tantalum nitride (space group P-6m2), WC structure, under uniaxial compressive stress along [2-1-10]
functional: r²SCAN
remark: past the first instability in r2SCAN
lowest vibrational frequency of a small supercell strained 22% in compression (rigid translations removed, imaginary shown as negative): 2.86 THz
lowest vibrational frequency of a small supercell strained 22.8% in compression (rigid translations removed, imaginary shown as negative): 2.13 THz

amorphous Al2O3 with 7.2 OH groups/nm², intact adsorbed AlCl3, adsorbate coverage of 0.90 per nm²
functional: r2SCAN on r2SCAN+rVV10 geometries
remark: one small patch, and a learned potential made the glass; the surface is metastable, as it has a lower form; a bond of the surface opens
adsorbate-induced VL shift vs. the surface before adsorption: 0.95 eV